Calculated properties

According to DFT-LDA, PbSn (F222) has a volume of 28.7 Å³/atom.

At the PET-MAD-S 1.6+D3(BJ) (machine-learned potential) level, an isolated sheet of AlGa5Se6 (biaxially strained in plane by +0.75%) (remark: without LO-TO splitting) shows a highest zone-center phonon of 386 cm-1.

At the DFT (PBE) level, BaCaHf2O6 (I-42m) shows a calculated smallest direct gap of 4.085 eV.

At the PW91 level, an isolated sheet of MoReS4 shows a density of states within about 0.2 eV of the Fermi level of 0.564 states/eV per atom.

According to r²SCAN+D3(BJ), InAlSb2 (R3m) (remark: doubtful: it includes the strain energy of another functional's geometry) has a formation energy of -0.20 eV/atom.

At the SevenNet-0 (machine-learned potential) level, CePbIn2O6 (R32) (remark: without LO-TO splitting) shows a highest zone-center phonon of 590 cm-1.

At the DFT (PBE) level, HoV9Ge4 (I4/mcm) shows a lattice constant a of 8.322 Å and a lattice constant c of 12.67 Å.

At the DFT (PBEsol) level, PdCu5Sn6 (P-3m1) shows a formation energy of -0.16 eV/atom.

According to rVV10, GeBi2Sb2Te7 (P-3m1) (remark: doubtful: the gap is so narrow that the bands may be inverted) has an electron effective mass of 0.10 m_e.

At the DFT (PBEsol) level, Sc4N3F3 (C2) (uniaxial strain ε = -1% along [100]) (remark: doubtful) shows an electron effective mass of 1.94 m_e.

According to DFT (PBEsol), FeCoPd (P3m1) has a formation energy of 0.10 eV/atom.

According to SevenNet-0 (machine-learned potential), Sc2O2Se (I4/mmm) has an elastic constant C44 of 1.33 GPa.

At the revPBE+D3 level, barium zincate (P3121) ((0001) plane strained biaxially by +1.5%) shows a calculated band gap of 2.50 eV.

According to PBE+D3(BJ), GaAl2PAs2 (Imm2) has a volume of 22.1 Å³/atom.

According to MACE-MPA-0 (machine-learned potential), Sr3CuFe2O6 (P4/mmm) has a shear modulus (Hill average) of 53.67 GPa, a Young's modulus (Hill average) of 135.0 GPa, an elastic constant C11 of 200.2 GPa, an elastic constant C12 of 103.4 GPa, an elastic constant C13 of 31.47 GPa and an elastic constant C33 of 140.3 GPa.

According to DFT (PBE), ScCuTi2O6 (I-42m) has a calculated band gap of 0.77 eV.

According to DFT (PBEsol), MgCdTe2 (P3m1) has a volume of 33.8 Å³/atom.

At the DFT (PBE) level, Sr2ZrPbO6 (P4mm) (at the lattice parameters of Sr2ZrTiO6) (remark: doubtful) shows a hole mass (harmonic mean over directions) of 0.874 m_e.

According to DFT (PBEsol), K2CuGaH6 (Fm-3m) (P = 3 GPa) has a lattice constant a of 7.375 Å, a density of 3.601 g/cm³ and a mean distance to the nearest neighbour of 1.976 Å.

According to DFT (PBEsol), Co2Cu (P-3m1) (+3% biaxial strain in the (0001) plane, other dimensions held) has a mean distance to the nearest neighbour of 2.447 Å, a shortest distance from Co to its first shell of neighbours of 2.402 Å and a longest distance from Co to its first shell of neighbours of 2.563 Å.

At the PBE+D3 level, K2PbSnBr6 (P4/mmm) shows a volume of 40.1 Å³/atom.

At the DFT (PBE) level, MgCd (P3m1) ((0001) plane strained biaxially by +4.5%) shows a lattice constant a of 3.370 Å, a lattice constant c of 14.32 Å, a density of 4.837 g/cm³, a mean distance to the nearest neighbour of 3.054 Å, a shortest distance from Mg to its first shell of neighbours of 3.052 Å and a longest distance from Mg to its first shell of neighbours of 3.370 Å.

At the DFT (PBE) level, CuZr (Pm-3m) shows a mean Fermi velocity of 3.052 10⁵ m/s, a spin polarisation near the Fermi level of -8.94 % and a largest spin moment on one atom of 0.184 μB.

At the DFT-LDA level, a sheet of InGaSSe shows a hole mass (harmonic mean over directions) of 2.491 m_e.